* Ruddlesden–Popper Ru2Sr3O7 (I4/mmm), ε_biax = -2% in the (110) plane: PBEsol+DMFT largest long-lived d-shell local moment in the paramagnetic state 1.204 μ_B, maximum instantaneous local moment of a d shell 1.829 μ_B, ratio of the quasiparticle effective mass to the band mass 2.702
* MnTiTe4 (C2/m), ε_biax = +1.6% in the (100) plane: PBEsol+DMFT largest long-lived d-shell local moment in the paramagnetic state 3.463 μ_B, maximum instantaneous local moment of a d shell 3.637 μ_B